Simulation summary

When Cs<sub>2</sub>Cu<sub>3</sub>SnF<sub>12</sub> [#166] is calculated with r2SCAN+rVV10, the energy of formation is -2.46 eV per atom.